{"compound": "GeSi2O6", "space_group": "C2, #5", "method": "rVV10", "average electron effective mass [m_0]": 0.51}